DFT results

- tetragonal (P42/nmc) HfO<sub>2</sub> co-doped with Y on 6.25% and Sc on 6.25% of the cation sites, with compensating vacancies on 3.12% of the O sites, stress-free, one quasi-random Hf28Y2Sc2O62 cell: HSE06 (remark: not checked against measurements; the tetragonal cell is distorted, and is tetragonal only on average) calculated energy band gap (counting any defect levels) 5.94 eV
- a-Al<sub>2</sub>O<sub>3</sub> functionalized with OH at 7.2 groups/nm², surface Al atom (bonded to 5 O, and to O of the adsorbate; 2.0 Å below the adsorbate-free surface's top heavy atom) beside intact adsorbed SiMe3(OH), coverage 0.90 per nm²: HSE06 ΔSCF on r²SCAN+rVV10 geometries (remark: its lab check passed, but had no case like this; one small patch, and a learned potential made the glass; the surface is metastable, as it has a lower form) Al 2p3/2 core-level shift with respect to the substrate line 0.80 eV
- C in place of one Ni atom 2.0 Å below the ferromagnetic Ni(111) surface, C relaxes off the site: BEEF-vdW on rescaled rev-vdW-DF2 geometries (remark: the same calculation in rev-vdW-DF2 missed its lab check on pure metals) substitutional incorporation energy of C from CH<sub>4</sub> gas, with 2 H<sub>2</sub> released and the displaced Ni placed in ferromagnetic solid Ni 2.95 eV, seg. energy (ref. like site at depth 4.0 Å, negative favors this site) -0.36 eV
- reaction WOCl<sub>4</sub>(C<sub>2</sub>H<sub>4</sub>)(g) → WCl<sub>4</sub>(C<sub>2</sub>H<sub>4</sub>)(g) + O(g): PBE0-D3(BJ)//ωB97X-D3(BJ) (remark: not checked against measurements; a ground state's spin is unsure) bond dissociation energy D_0 5.55 eV
- baddeleyite-type HfO<sub>2</sub>, ruthenium at the hafnium position, charge +2, spin 1, about C1 symmetry: HSE06 combined contribution of all hafnium atoms to the net spin magnetisation 0.01 electrons, combined contribution of all oxygen atoms to the net spin magnetisation 0.61 electrons, combined contribution of all ruthenium atoms to the net spin magnetisation 1.38 electrons
- the reaction MoCl4* + AlH2* → AlH2Cl* + MoCl3* on Mo(110): r²SCAN+rVV10//rev-vdW-DF2 (remark: the same calculation in rev-vdW-DF2 missed its lab check; only an estimate, as no saddle converged) transition-state energy relative to the separately adsorbed reactants 0.80 eV
- gas-phase ligand-exchange reaction NbCl<sub>5</sub> + Al(CH<sub>3</sub>)<sub>3</sub> → Nb(CH<sub>3</sub>)Cl<sub>4</sub> + Al(CH<sub>3</sub>)<sub>2</sub>Cl: PW6B95-D3(BJ)//ωB97X-D3(BJ) (remark: not checked against measurements) singlet TS enthalpy at 298 K with respect to the isolated reactants (step 2 of 2) -69.3 kJ/mol
- reaction SiI3N(C(CH3)(NCH3))(CH3)* → SiI2N(C(CH3)(NCH3))(CH3)* + I* on Sc/Si-terminated ScSi(010) (axes c < a < b): r²SCAN+rVV10//rev-vdW-DF2 (remark: the same calculation in rev-vdW-DF2 missed its lab check; it probably has a faster way to split; no saddle, as the path falls straight to the products; a reactant or product has no intact minimum; further bonds break past the saddle) E<sub>a</sub>,app along the proposed path (gas-phase reactant as reference) -2.23 eV
- AlN, ruthenium at the aluminum position, net spin 2 μB at charge -1 and 3 μB at charge -2: HSE06 (remark: the spin is unsure) mass-weighted displacement ΔQ between charge states -1 and -2 5.31 amu^½ Å, max. atomic displacement, -1/-2 0.48 Å
- rutile-structured TiO<sub>2</sub>, (110) film strained 25% of the way to the lattice of IrO2, space group P42/mnm, the ideal rutile cell's axes a ≤ b, single domain at 0 K and fixed strain: LDA (remark: the same calculation in r2SCAN+rVV10 missed its lab check; functionals disagree on whether it's polar; undoped rutile TiO2 comes out much too soft) orientationally averaged static dielectric constant 670, zero-frequency dielectric constant for E ⊥ film plane 285, zero-frequency relative permittivity along a 291, static κ along the b axis 291, static dielectric constant along c 1430
- the reaction CH2CHC* → CHCHC* + H* on Rh(211): RPBE//rev-vdW-DF2 (remark: not checked against measurements) surface reaction energy ΔE, each adsorbate in its own cell -0.21 eV
- aqueous cleavage of the Si-O bond of Si(CH=CH2)(OH)2-OSiH3 (a cluster model of a low-k film or a silane's monolayer) by HF with H3O⁺, 3 further explicit waters, etchant at 1 mol/L, its parts already together, associative path: ωB97M-V/C-PCM//B3LYP-D4 (remark: this method missed its lab check) reactant-complex free energy at 25 °C, referenced to the free reactants 14.8 kJ/mol, first transition-state free energy with respect to infinitely separated reactants (silicon–fluorine bond formation and hydrogen transfer, 25 °C) 78.3 kJ/mol, ΔG of the first intermediate (adduct) vs. separated reactants at 25 °C 50.3 kJ/mol, G(TS2) − G(separated reactants) for H transfer at 25 °C 47.2 kJ/mol, ΔG(IM2) relative to isolated reactants (adduct, T = 25 °C) 38.4 kJ/mol, Gibbs free energy of the product complex relative to the separated reactants at 25 °C 15.1 kJ/mol
- amorphous In-Ga-Zn-O (In:Ga:Zn = 1:1:2), O atom (bonded to 1 In, 1 Ga and 1 Zn at 1.83 to 2.13 Å), defect-free, quenched sample 5: LAK on r²SCAN geometries (remark: such values missed their lab check; a learned potential made the glass) ¹⁷O quadrupolar coupling constant C_Q 4.97 MHz
- N on O's site in amorphous In-Ga oxide (In:Ga = 1:5), at an O site originally bonded to Ga at 1.87 Å, Ga at 1.94 Å, In at 2.16 Å: DD-PBE0 (remark: a learned potential made the glass; not checked against measurements, and a related check on crystals missed; one site in one model) O-vacancy filling reaction energy vs. ½N<sub>2</sub> (q<sub>empty</sub> = 0, q<sub>filled</sub> = -1, E<sub>F</sub> at CBM, favorable below zero) -1.56 eV, O-vacancy filling reaction energy vs. ½N<sub>2</sub> (q<sub>empty</sub> = +2, q<sub>filled</sub> = -1, E<sub>F</sub> at CBM, favorable below zero) -3.44 eV
- Si dangling-bond defect of the Si_2O≡Si type near the interface of SiO<sub>2</sub> on Si(001), 1.2 Å into the Si from interface 1, total charge 0, reaction: Si• + HCl → Si-Cl + H: r2SCAN (remark: one path at one site in one model; the released atom ends up bonded, not free; an end point may not be fully relaxed; the path dips below its start; not checked against measurements) initial-state energy, E<sub>IS</sub>, with the lone neutral dangling bond and HCl in the gas phase as the energy zero 0.32 eV
- wurtzite Al0.75Sc0.25N with Ga on 8.33% of the cation sites, (0001) film at +3% biaxial strain, one quasi-random Al32Sc12Ga4N48 cell: r²SCAN+rVV10 (remark: not checked against measurements) κ<sub>⊥</sub> (static, perpendicular to c, fixed strain) 9.74, ε<sub>zz</sub> (static, z ∥ c) at constant strain 14.16
- amorphous indium zinc oxide with an atomic In:Zn ratio of 1:1, O atom (bonded to 1 In and 3 Zn at 2.00 to 2.06 Å), defect-free, quenched sample 3: LAK on r²SCAN geometries (remark: such values missed their lab check; a learned potential made the glass) ¹⁷O quadrupolar coupling constant C_Q -2.29 MHz
- Σ17(530) symmetric tilt grain boundary with rotation axis [001] in bcc niobium: RPBE (remark: not checked against measurements; may depend on the cell's size) work of separation (W<sub>sep</sub>) 3.11 J/m2
- the aqueous cleavage of the Si-N bond of Si(NHSiH3)2(OH)-NHSiH3 (a cluster model of silicon nitride) by F⁻ with NH4⁺, 3 further explicit waters, etchant at 1 mol/L, its parts already together, associative path: LC-ωPBE-D3(BJ)/SMD//B3LYP-D4 (remark: this method missed its lab check; the change with temperature is unreliable; a lower path may exist; ωB97M-V's Si-N barriers are far below those from measured etch rates) lg(k/s⁻¹) per bond from Eyring theory at 80 °C and c(preassociated etchant) = 1 mol/L -1.2
- AgBiO3 (R-3), r2SCAN structure: r²SCAN + SOC + Boltzmann transport with a constant mean free path (remark: the same calculation in r2SCAN missed its lab check; its Fermi surface is small, so slight doping could change this greatly) ordinary Hall coefficient for B ∥ a and ω<sub>cτ</sub> ≪ 1 at 295 K (R<sub>H</sub> < 0 for electrons) -19.2 ×10⁻¹⁰ m³/C, weak-field ordinary Hall constant at 295 K for a c-axis field (positive if hole-like) -113 ×10⁻¹⁰ m³/C, direction-averaged ordinary low-field Hall coefficient R<sub>H</sub> at 295 K (negative for electrons) -50.5 ×10⁻¹⁰ m³/C
- Pca21-phase Hf<sub>0.5</sub>Zr<sub>0.5</sub>O<sub>2</sub> with scandium on 6.25% of its cation sites, 1.56% of its O sites vacant to compensate and a further 3.12% vacant without compensation, stress-free, one quasi-random Hf15Zr15Sc2O61 cell, single domain, axis 1 the long one and 3 along the polarization as counted from fluorite: r2SCAN (remark: not checked against measurements) second-order elastic constant C44 83 GPa, second-order elastic constant C55 78 GPa, second-order elastic constant C66 112 GPa
- orthorhombic (oIII, Pca2_1) ZrO<sub>2</sub> with 1.56% of its oxygen sites left vacant without charge compensation, (001) film at -2% biaxial strain, Zr32O63 cell, single domain, axis 1 the long one and 3 along the polarization as counted from fluorite: r²SCAN+rVV10 (remark: not checked against measurements) piezoelectric tensor component e<sub>33</sub> -1.22 C/m2, piezoelectric tensor component e<sub>31</sub> -0.88 C/m2, piezoelectric tensor component e<sub>32</sub> -1.98 C/m2, piezoelectric tensor component e<sub>15</sub> -0.06 C/m2, piezoelectric tensor component e<sub>24</sub> 0.84 C/m2
- isolated system of one neutral cobalt atom and one neutral platinum atom, lowest electronic state found: scalar-relativistic r²SCAN energy gap between the two lowest electronic configurations found at 0.6 Å 0.05 eV, energy gap between the two lowest electronic configurations found at 0.7 Å 0.39 eV, energy gap between the two lowest electronic configurations found at 0.8 Å 0.53 eV, energy gap between the two lowest electronic configurations found at 0.9 Å 0.70 eV, energy gap between the two lowest electronic configurations found at 1 Å 0.87 eV, energy gap between the two lowest electronic configurations found at 1.1 Å 0.96 eV
- coincidence interface of Si-terminated NiSi2(111) with Ti-terminated TiN(111), matched at 7:12 surface cells, rotated by 10.9°, TiN strained by -2.8% and -2.8%: PBEsol (remark: the same calculation in r2SCAN missed its lab check; an idealized interface; its electronic or magnetic state is unsure) W<sub>sep</sub> for adhesive failure, both faces keeping their interfacial atoms 3.65 J/m2